| formula | space group | case | method | remark | result |
|---|---|---|---|---|---|
| SnTaSSe<sub>3</sub> | Pm, no. 6 | two-dimensional crystal, 4 layers thick | rVV10 | - | cleavage energy 0.42 J/m² |
| LaRuCoB2 | I-4m2 | (100) surface, 11.3 Å film | HSE06 | - | work function 3.99 eV |
| Fe<sub>4</sub>LuGe<sub>2</sub>(100) | P4<sub>2</sub>/mnm, no. 136 | slab thickness = 10.5 Å | HSE06 | - | magnetic moment 1.49 μB per atom |
| AgLaCaSe<sub>3</sub>(010) | P2<sub>1</sub>/m, no. 11 | slab thickness = 8.3 Å | PBEsol | doubtful: this method may have relaxed the cell to another structure than the given one | electron affinity 3.69 eV |
| NaCl-type plutonium antimonide(001) | - | slab thickness = 12.3 Å | PBEsol | - | density of states within about 0.2 eV of the Fermi level 4.763 states/eV per atom; spin polarisation near the Fermi level 97.52 %; largest spin moment on one atom 5.088 μB |
| Al<sub>3</sub>NiRu<sub>2</sub> | P4/mmm, no. 123 | - | r²SCAN | - | density of states within about 0.2 eV of the Fermi level 0.530 states/eV per atom |
| GaInB<sub>4</sub>As<sub>6</sub> | Cm, no. 8 | - | SCAN | doubtful | electron effective mass 0.28 electron masses |
| FeBaP | P4/nmm, no. 129 | - | HSE06 | doubtful: it includes the strain energy of another functional's geometry | formation energy -0.35 eV per atom |
| ordered Mg<sub>0.25</sub>Zn<sub>0.75</sub>O | Cmmm, no. 65 | neutral O vacancy (V<sub>O</sub>) (next to 1 Mg and 5 Zn), 32-site supercell, all Δμ = 0 relative to the elemental phases | r²SCAN | - | formation energy 4.99 eV |
| Mo2SSe2Te | P3m1 | neutral S vacancy, 24-atom cell, from the pure elements | r2SCAN+rVV10 | - | formation energy 3.76 eV |
| SnPb<sub>3</sub>SSe<sub>3</sub>(010) | Cm, no. 8 | slab thickness = 8.5 Å | PBEsol | - | computed smallest direct gap 1.005 eV |
| Al<sub>7</sub>Ga<sub>7</sub>O<sub>12</sub>F<sub>2</sub> | R-3, no. 148 | dopants far apart | r²SCAN | doubtful | interaction energy of the pair (negative for attraction) 0.319 eV |